Simulation summary

formula & case & theory & remark & result \\
\hline
wurtzite CoO(0001) with 5.7 bridging OH per nm² (a model of cobalt's native oxide) & (dimethylamino)trimethylsilane adsorbed, 1.40 nm² cell & r2SCAN+rVV10 & not checked against measurements & molecular ΔE$_{ads}$ (negative for binding) -0.81 eV \\
NiAl(110) surface carrying 17.3 adsorbed fluorine atoms per nm², with no adsorbates beforehand & reaction 1/2 F2(g) → F(surface), surface area of 0.92 nm² per cell & r2SCAN+rVV10 & this method missed its lab check; a rebuilt layer, which a real surface needn't reach & mean ΔE$_{rxn}$ from zero up to this coverage -4.46 eV; coverage-averaged reaction energy, 13.0 nm⁻² → this coverage -4.42 eV \\
SiH$_{3}$SiH$_{2}$SiH$_{2}$ adsorbed on the Si-terminated NiSi$_{2}$(111) surface & - & rev-vdW-DF2 & this method missed its lab check; some starts fell apart, so it may be short-lived & formation energy relative to SiH$_{4}$(g) and H$_{2}$(g) -0.80 eV \\
RhH + O channel of gas-phase Rh(O)H dissociation & - & B2GP-PLYP-D3(BJ)//ωB97X-D3(BJ) & not checked against measurements & bond dissociation energy at 0 K 3.98 eV \\